Simulation summary

crystal & space group & method & reciprocal of the direction-averaged inverse hole effective mass [m_0] \\
\hline
TaYO4 & P-4m2 & DFT-PBEsol & 1.314 \\